DFT results

| crystal | space group | system | theory | result |
|---|---|---|---|---|
| monoclinic Nb3Ta2N5 | No. 5 | As-for-N substitution (As_N) (site 1 of 3), 10% As doping | HSE06 | computed largest gap near E_F 0.233 eV; computed energy separation between the highest filled and lowest empty states 0.233 eV |
| diamond cubic Si | Fd-3m | (111) surface, 12.5 Å film, hydrogen-capped | GGA-PBEsol | distance between the slab's top and bottom atomic planes, not counting H 10.15 Å; minimum pair distance r_min (H atoms omitted) 2.348 Å |
| trigonal Si4Ge3Sn | No. 156 | B-for-Si substitution (B_Si) (next to 4 Si), 1 of 16 replaced | SCAN | computed energy separation between the highest filled and lowest empty states 0.000 eV |
| Sc2YInAl2N6 | P1 | - | PET-OMAD-S (machine-learned potential) | formation enthalpy -1.35 eV/atom |